First-principles data

Ba<sub>2</sub>Cu(BO<sub>3</sub>)<sub>2</sub> (C2/m), (31-1) slab, terminated by O over B | r2SCAN | surface energy 0.61 J/m2
Hf-Au compound Hf<sub>2</sub>Au (I4/mmm), (001) slab, terminated by a half-occupied layer of Au over Hf | r2SCAN | surface energy 1.60 J/m2
cesium silver fluoride CsAgF<sub>3</sub> (I4/mcm), (110) slab, terminated by a half-occupied layer of Cs over F | r2SCAN | surface energy 0.39 J/m2
BaSiN2 (Cmce), (041) surface, ending in Ba over N and SiN | r2SCAN | surface energy 0.90 J/m2
Si<sub>7</sub>C (P-43m), (100) slab, terminated by a half-occupied layer of Si over 2 Si and SiC | r2SCAN | surface energy 1.34 J/m2
gallium bromide GaBr<sub>2</sub> (Pnna), (100) slab, terminated by Ga over a half-occupied layer of Br and 2 Br | r2SCAN+rVV10 | surface energy 0.16 J/m2
T′-La<sub>2</sub>PdO<sub>4</sub> (I4/mmm), (001) slab, terminated by a half-occupied layer of PdO<sub>2</sub> over La | r2SCAN | surface energy 1.31 J/m2
eta-MgZn<sub>2</sub>, (10-11) slab, terminated by a half-occupied layer of Zn over 2 Zn | r2SCAN | surface energy 1.07 J/m2